First-principles data

When a monoclinic Sc₆As₅Se(010) slab (space group C2/m) (thickness t = 17.2 Å) is calculated with HSE06, the vacuum work function is 3.8 eV.

We ran LDA on a monoclinic Ga₂Al₂NP₃(010) slab (space group Cm) (thickness t = 3.7 Å) and found that its IP is 6.0 eV.